## hexagonal rhenium diboride
LDA results
density of states N(E) averaged over approximately E<sub>F</sub> ± 0.4 eV: 0.224 states/eV per atom

## BaGa3Au2 [P-3m1]
PBE results
density of states N(E) averaged over approximately E<sub>F</sub> ± 0.4 eV: 0.450 states/eV per atom

## trigonal PtSSe<sub>3</sub>Sn [P3m1, #156]
LDA+SOC results
density of states N(E) averaged over approximately E<sub>F</sub> ± 0.4 eV: 0.241 states/eV per atom

## TaWS2Se2 [P3m1], P substituting for S (next to 3 W), 25% P
r2SCAN+rVV10 results
density of states N(E) averaged over approximately E<sub>F</sub> ± 0.4 eV: 0.234 states/eV per atom

## monoclinic C<sub>4</sub>Ge<sub>2</sub>Si<sub>5</sub>Sn [Pm, #6]
r2SCAN results
density of states N(E) averaged over approximately E<sub>F</sub> ± 0.4 eV: 0.181 states/eV per atom

## orthorhombic Nb<sub>2</sub>Re<sub>2</sub>ScTa [Imm2, #44], Zr<sub>Nb</sub> center, 25% Zr-doped
optB88-vdW results
density of states N(E) averaged over approximately E<sub>F</sub> ± 0.4 eV: 0.620 states/eV per atom

## rhombohedral Bi<sub>3</sub>Se<sub>4</sub> [R-3m, #166]
PBE+D3 results
density of states N(E) averaged over approximately E<sub>F</sub> ± 0.4 eV: 0.336 states/eV per atom

## triclinic Al<sub>3</sub>CuIn<sub>2</sub>O<sub>8</sub> [P1, #1], Ga<sub>In</sub> center (site 2 of 2), 1 out of 4
PBE results
remark: doubtful
density of states N(E) averaged over approximately E<sub>F</sub> ± 0.4 eV: 0.037 states/eV per atom